Simulation summary

crystal & symmetry & method & remark & formation energy [eV per atom] \\
\hline
Mg2V2Zr & I4/mmm, tetragonal & PBEsol & not the ground state; doubtful & 0.36 \\
C5Ge3Si2 & R3m & SevenNet-0 (machine-learned potential) & - & 0.53 \\